MgAl2S4 in Pna21 was studied in r²SCANh, where its total magnetic moment per atom equals 0.0 μ_B/atom.